DFT results

Ag2TaNbO6 (R-3), 1 + 1 superlattice by r2SCAN meta-GGA => density 8.011 g/cm³, mean distance to the nearest neighbour 2.080 Å, lattice constant a 5.522 Å, lattice constant c 13.79 Å, mean distance from Ta to its 6 nearest neighbours 1.993 Å, mean distance from Nb to its 6 nearest neighbours 1.993 Å
Au6MgSc (#187), 1 + 1 superlattice by r2SCAN meta-GGA => density 14.67 g/cm³, mean distance to the nearest neighbour 2.900 Å, lattice constant a 5.828 Å, lattice constant c 4.815 Å, mean distance from Sc to its 12 nearest neighbours 2.923 Å, mean distance from Mg to its 12 nearest neighbours 2.921 Å
Ni2PdPtZn4 (#47), 2 + 2 superlattice by DFT (PBE) => density 10.58 g/cm³, mean distance to the nearest neighbour 2.584 Å, lattice constant a 2.825 Å, lattice constant b 3.366 Å, lattice constant c 22.46 Å, mean distance from Pd to its 12 nearest neighbours 2.710 Å
As2FeGaO6 (#160) by DFT (PBE) (remark: not the ground state) => density 4.603 g/cm³, mean distance to the nearest neighbour 1.851 Å, lattice constant a 5.559 Å, lattice constant c 15.02 Å, mean distance from As to its 3 nearest neighbours 1.835 Å
AsNbPTa (#8), 1 + 1 superlattice by DFT (PBE) => density 9.389 g/cm³, mean distance to the nearest neighbour 2.557 Å, lattice constant a 12.07 Å, lattice constant b 3.388 Å, lattice constant c 6.848 Å, β of the conventional cell 106.4 °
B2NbO8Ta (#119), 1 + 1 superlattice by DFT (PBEsol) => density 6.631 g/cm³, mean distance to the nearest neighbour 1.565 Å, lattice constant a 6.222 Å, lattice constant c 5.478 Å, mean distance from Ta to its 8 nearest neighbours 2.068 Å, mean distance from Nb to its 8 nearest neighbours 2.069 Å
Co2FeMn (#123) by DFT (PBEsol) (remark: doubtful) => density 9.069 g/cm³, mean distance to the nearest neighbour 2.446 Å, lattice constant a 3.500 Å, lattice constant c 3.418 Å, mean distance from Mn to its 12 nearest neighbours 2.456 Å
CHfNZr (#156), 4 + 4 superlattice by DFT (PBEsol) => density 10.18 g/cm³, mean distance to the nearest neighbour 2.268 Å, lattice constant a 3.193 Å, lattice constant c 21.85 Å, mean distance from Zr to its 6 nearest neighbours 2.301 Å, mean distance from Hf to its 6 nearest neighbours 2.288 Å
N4Nb2TaV (#25), 1 + 1 superlattice by DFT-LDA => density 9.895 g/cm³, mean distance to the nearest neighbour 2.141 Å, lattice constant a 2.874 Å, lattice constant b 5.581 Å, lattice constant c 4.957 Å, mean distance from Ta to its 6 nearest neighbours 2.150 Å
TiSnSi2Ge4 (P-42m), 1 + 1 superlattice by DFT (PBE) => density 4.350 g/cm³, mean distance to the nearest neighbour 2.474 Å, lattice constant a 5.573 Å, lattice constant c 6.309 Å, mean distance from Sn to its 4 nearest neighbours 2.747 Å, mean distance from Ti to its 4 nearest neighbours 2.541 Å
Mo4TaW (#67), 2 + 2 superlattice by r2SCAN meta-GGA => density 12.94 g/cm³, mean distance to the nearest neighbour 2.721 Å, lattice constant a 3.174 Å, lattice constant b 4.509 Å, lattice constant c 26.85 Å, mean distance from W to its 8 nearest neighbours 2.743 Å
AlCu2InNi2 (#156), 1 + 1 superlattice by DFT (PBEsol) => density 7.975 g/cm³, mean distance to the nearest neighbour 2.497 Å, lattice constant a 2.774 Å, lattice constant c 12.07 Å, mean distance from Al to its 12 nearest neighbours 2.642 Å, mean distance from In to its 12 nearest neighbours 2.747 Å
AlGa2InSb4 (#16), 1 + 1 superlattice by r2SCAN meta-GGA => density 6.486 g/cm³, mean distance to the nearest neighbour 2.859 Å, lattice constant a 3.157 Å, lattice constant b 7.866 Å, lattice constant c 7.921 Å, mean distance from In to its 6 nearest neighbours 3.057 Å
BiGa2Sb (#160) by DFT (PBEsol) => density 6.487 g/cm³, mean distance to the nearest neighbour 2.672 Å, lattice constant a 4.397 Å, lattice constant c 21.57 Å, mean distance from Ga to its 4 nearest neighbours 2.694 Å
C2HfN2Nb2Ti (#156), 2 + 2 superlattice by r2SCAN meta-GGA => density 8.812 g/cm³, mean distance to the nearest neighbour 2.203 Å, lattice constant a 3.073 Å, lattice constant c 21.39 Å, mean distance from Ti to its 6 nearest neighbours 2.192 Å, mean distance from Hf to its 6 nearest neighbours 2.255 Å
BiLuPSc (#11), 2 + 2 superlattice by DFT (PBEsol) => density 8.336 g/cm³, mean distance to the nearest neighbour 2.737 Å, lattice constant a 8.254 Å, lattice constant b 3.906 Å, lattice constant c 11.41 Å, β of the conventional cell 95.13 °
HfS2SeTeZr (#6), 2 + 2 superlattice by PBE+D3(BJ) => density 6.075 g/cm³, mean distance to the nearest neighbour 2.614 Å, lattice constant a 6.409 Å, lattice constant b 3.710 Å, lattice constant c 12.43 Å, β of the conventional cell 91.89 °
TaNb3BiAsP2 (Pmm2), 1 + 1 superlattice by DFT (PBEsol) => density 9.487 g/cm³, mean distance to the nearest neighbour 2.578 Å, lattice constant a 3.433 Å, lattice constant b 3.435 Å, lattice constant c 11.96 Å, mean distance from As to its 6 nearest neighbours 2.603 Å
ordered AlAs0.5P0.5 (#156), 3 + 3 superlattice by DFT (PBEsol) => density 3.064 g/cm³, mean distance to the nearest neighbour 2.399 Å, lattice constant a 3.942 Å, lattice constant c 19.32 Å, mean distance from P to its 4 nearest neighbours 2.391 Å, mean distance from As to its 4 nearest neighbours 2.438 Å
Al2Co4TiW (#123), 1 + 1 superlattice by DFT (PBE) => density 8.529 g/cm³, mean distance to the nearest neighbour 2.538 Å, lattice constant a 4.167 Å, lattice constant c 5.845 Å, mean distance from Ti to its 8 nearest neighbours 2.558 Å, mean distance from W to its 8 nearest neighbours 2.532 Å
NaLiAs2Se4 (Cm), 2 + 2 superlattice by DFT (PBEsol) => density 4.578 g/cm³, mean distance to the nearest neighbour 2.471 Å, lattice constant a 5.588 Å, lattice constant b 5.482 Å, lattice constant c 23.53 Å, β of the conventional cell 93.79 °
ordered Mo0.5W0.5N (#187), 2 + 2 superlattice by DFT (PBE) => density 12.61 g/cm³, mean distance to the nearest neighbour 2.177 Å, lattice constant a 2.853 Å, lattice constant c 11.50 Å, mean distance from Mo to its 6 nearest neighbours 2.188 Å, mean distance from W to its 6 nearest neighbours 2.185 Å
InAl2N2Sb (Imm2) by DFT (PBEsol) => density 5.338 g/cm³, mean distance to the nearest neighbour 2.142 Å, lattice constant a 3.134 Å, lattice constant b 12.11 Å, lattice constant c 5.221 Å, mean distance from Al to its 3 nearest neighbours 1.865 Å
L10 CuNi, 1 + 1 superlattice by DFT (PBE) => density 8.938 g/cm³, mean distance to the nearest neighbour 2.510 Å, lattice constant a 2.510 Å, lattice constant c 3.606 Å, mean distance from Ni to its 12 nearest neighbours 2.523 Å, mean distance from Cu to its 12 nearest neighbours 2.523 Å